DFT results

BaPdZn₂ (R3̄m), +2.4% (0001) biaxial strain | HSE12s+SOC | average volume per atom: 25.8 Å3/atom